Crystal & Symmetry & Case & lab value & Theory & Remark & Result \\
\hline
magnesium cobalt nickel oxide Mg4CoNiO6 & #12 & - & - & r2SCAN+rVV10 & - & maximum atom-resolved spin moment 2.629 Bohr magnetons \\
rhombohedral Bi2Se3 & - & - & - & DFT (LDA) & - & lowest optical phonon frequency at Γ (imaginary shown as negative) 46.07 1/cm \\
Ba4Ge3O10 & #139 & -1.5% uniaxial strain parallel to [110] & - & LC-ωPBE & - & calculated energy band gap 7.7 eV \\
Hf-Ga-Zn compound Hf2GaZn3 & #166 & - & - & WC & - & calculated energy band gap 0.0 eV \\
Cu3KSSe & #156 & - & - & DFT-PBEsol & - & hole effective mass (harmonic mean over directions) 0.552 mₑ; Hill shear modulus 11.75 GPa; Young's modulus (Voigt–Reuss–Hill average) 29.38 GPa; elastic stiffness constant C11 47.12 GPa; elastic stiffness constant C12 15.66 GPa \\
WC-type ZrS & - & - & - & r2SCAN+SOC & - & electronic DOS in a window of about ±0.2 eV centered on the Fermi energy 0.082 states/eV per atom \\
Al-Ir-Sn compound AlIr2Sn2 & #164 & - & - & DFT-r2SCAN & - & formation energy -0.4 eV atom⁻¹ \\
Mg-Pd-Al compound Mg2Pd2Al & #71 & +0.5% uniaxial strain parallel to [001] & - & EAM (force field) & doubtful: it relaxed to a cell whose proportions differ from the given one's by over 8%; without LO-TO splitting & highest Γ-point phonon frequency 308 1/cm \\
Sr-Hf-Pd-Al compound SrHfPd2Al & #119 & - & - & DFT-PBEsol & - & bulk elastic modulus 87 GPa \\
rubidium lithium scandium arsenide RbLi2ScAs2 & #164 & - & - & AM05 & - & formation energy -0.8 eV atom⁻¹ \\
CaN2Cl2 & C2/m & +0.8% biaxial strain in the (001) plane & - & r2SCAN+D3(BJ) & without LO-TO splitting & highest Γ-point phonon frequency 2410 1/cm \\
Mg-Rh-Cu compound Mg3RhCu2 & #164 & - & - & PET-OMat-S (machine-learned potential) & - & elastic stiffness constant C44 25.58 GPa; ν (Hill average) 0.345; polycrystalline longitudinal elastic wave velocity v_l 4.751 km/s; speed of sound (shear waves, polycrystal) 2.310 km/s; θ_D^el 310.9 K \\
hafnium oxide HfO2 & #12 & - & HfO2 (phase not stated): formation enthalpy = -271 kcal/mol (298 K) & SevenNet-l3i5 (machine-learned potential) & - & formation energy -3.5 eV atom⁻¹ \\
SnGe3Pb6 & I-4m2 & - & - & vdW-DF2 & - & formation energy 0.2 eV atom⁻¹ \\
In2SbSe & #123 & - & - & DFT-PBEsol & - & volume per atom 26 Å³/atom \\
Nb-Co-Ir compound Nb4Co3Ir & #139 & -4.5% uniaxial strain parallel to [110] & - & DFT-PBEsol & without LO-TO splitting & highest Γ-point phonon frequency 283 1/cm \\
Cd2Mg4TeSe5 & #1 & +2% uniaxial strain parallel to [001] & - & DFT-r2SCAN & without LO-TO splitting & highest Γ-point phonon frequency 292 1/cm \\
Sb3GaN4 & #156 & - & - & MACE-MPA-0 (machine-learned potential) & - & formation energy 0.4 eV atom⁻¹ \\
Ga5PAs4 & #119 & under biaxial strain of -0.8% in the (001) plane & - & DFT-r2SCAN & - & volume per atom 22 Å³/atom \\
silver titanium telluride Ag4TiTe4 & #121 & under biaxial strain of -3% in the (110) plane & - & r2SCAN+rVV10 & - & calculated lowest direct bandgap 1.333 eV \\
HfMoS3Te & P3m1 & at 0.5 GPa & - & rVV10 & - & lowest optical phonon frequency at Γ (imaginary shown as negative) 21.95 1/cm \\
Zn2Cd3S4Se & #160 & - & - & PBE0+SOC & without LO-TO splitting & highest Γ-point phonon frequency 332 1/cm \\
Hg5CdS2Se4 & #1 & - & - & DFT-HSE06 & doubtful: the gap is so narrow that the bands may be inverted & effective mass of electrons 0.03 mₑ \\
HgBe3S2Se2 & #42 & - & - & DFT-HSE06 & - & hole effective mass (harmonic mean over directions) 0.354 mₑ; mixing enthalpy with respect to P-4m2 Be2SSe and P-4m2 Hg2SSe 63.84 meV/atom \\
BiCuOTe & #129 & +0.75% uniaxial strain parallel to [100] & - & PET-MAD-S 1.6 (machine-learned potential) & - & volume per atom 20 Å³/atom \\
CdPb4Se2Te3 & #160 & - & - & DFT (LDA) & - & effective mass of electrons 0.15 mₑ \\
magnesium platinum silver boride Mg2Pt4Ag2B & #139 & - & - & DFT-r2SCAN & - & ab-plane electron-phonon resistivity at 300 K 9.372 micro-ohm cm; c-axis electron-phonon resistivity at 300 K 6.665 micro-ohm cm; electron-phonon coupling strength λ 0.211; electron mean free path at 300 K 19.77 nm \\
Sn2Se & Cmcm & at 2 GPa & - & optB86b-vdW & - & volume per atom 31 Å³/atom \\
NbHfCN & #160 & - & - & DFT-PBEsol & - & calculated energy band gap 0.0 eV \\
magnesium mercury telluride MgHg6Te7 & #160 & +0.8% uniaxial strain parallel to [0001] & - & DFT-HSE06 & - & calculated lowest direct bandgap 0.162 eV \\
Al4GaBAs6 & #8 & - & - & PET-MAD-S 1.6 (machine-learned potential) & without LO-TO splitting & highest Γ-point phonon frequency 568 1/cm \\
scandium silver telluride ScAgTe2 & #164 & - & - & DFT-PBEsol & - & volume per atom 25 Å³/atom \\